Calculated properties

GaAl2N3 (Cm) was studied in r2SCAN, where its percent a-axis strain at 1% volumetric strain equals 0.35, its axial strain εb (%) at a volume strain of 1% equals 0.33 and its percentage change in lattice constant c for a volume change of 1% equals 0.33.